DFT results

With PBEsol, we obtain for orthorhombic Co4Pd in Immm, orthorhombic a cell volume per atom of 11.4 Å^3/atom.
With HSE06+D3(BJ), we obtain for monoclinic In3TeS2 in C2/m, monoclinic a ΔEf of -0.58 eV per atom.
With HISS, we obtain for hexagonal TaGeSe2 in P-6m2, hexagonal a lowest optical-branch frequency at the BZ center (negative for an imaginary mode) of 48.35 1/cm.
Calculations on hexagonal ScNiAl in P63/mmc, hexagonal with PBEsol yield a cell volume per atom of 15.5 Å^3/atom.